Computed values

Formula & System & Method & Remark & Ec(Γ) − E_CBM in the undoped host [eV] & Dopant-induced change in the offset of the zone-center conduction valley from the band edge [eV] & Energy of the electron valley a fraction 0.94 from Γ toward M, referenced to the CBM, undoped host [eV] & Change on doping in the energy of the conduction valley at 0.94 of the way from Γ to M relative to the band edge [eV] \\
\hline
GaAlAs2 (space group P-4m2) in which C replaces 1.56% of the As atoms (3.4×10²⁰ cm⁻³) & ordered alloy supercell, periodic charge-neutral doping, pristine r2SCAN lattice constants, SOC not included & r²SCAN & not checked against measurements & 0.074 & -0.042 & 0.304 & 0.015 \\